Computed values

compound; symmetry; system; method; calculated minimum direct band gap [eV]
monoclinic Sn3Mg2O8; C2/m; at the lattice parameters of Mg2Ru3O8; DFT (r2SCAN); 3.845